DFT results

At the PET-OMAD-S (machine-learned potential) level, kesterite-type Cu2ZnSnSe4 (-2% uniaxial strain parallel to [001]) shows an energy relative to the unstrained cell of 1.056 meV/atom and a uniaxial stress, positive in tension of -0.726 GPa.